Computed values

a Si vacancy with added H near the interface of pseudomorphic Si0.5Ge0.5 on Si(001), 3.4 Å into the Si from interface 1
functional: r²SCAN
remark: one site in one model; this method missed its lab check
Si-H bond length (charge state -1): 1.483 Å
harmonic Si-H stretch wavenumber (charge state -1): 2166 cm-1
anharmonic Si-H stretch wavenumber (charge state -1): 2067 cm-1
harmonic Si-D stretch wavenumber (charge state -1): 1558 cm-1
anharmonic Si-D stretch wavenumber (charge state -1): 1508 cm-1